Simulation summary

At the rev-vdW-DF2 level, the MoI3 adsorbate on a Mo/Si-terminated (110) slab of tetragonal MoSi2 shows a shortest Mo–Si bond length between adsorbate and surface of 2.20 Å, a shortest molybdenum-molybdenum bond from adsorbate to surface of 3.08 Å, a shortest I–Mo bond length between adsorbate and surface of 2.90 Å and a d_max(Mo-I) within the adsorbate of 2.77 Å.

According to RPBE//rev-vdW-DF2, the reaction Co(acac)2(g) + SiHCl3(g) → CoSi(s) + 2/3 CH2CCHCCH(g) + 4/3 C2H4(g) + 4 CO(g) + 2 H2(g) + 3 HCl(g) (acac: acetylacetonate) (remark: this method missed its lab check, putting depositions too far uphill) has an electronic reaction energy ΔEr of 8.52 eV, a Gibbs free energy of reaction at 200 °C and 1 bar partial pressure of each gas of 1.01 eV, a Gibbs free energy of reaction at 300 °C and 1 bar partial pressure of each gas of -0.33 eV and a Gibbs free energy of reaction at 400 °C and 1 bar partial pressure of each gas of -1.67 eV.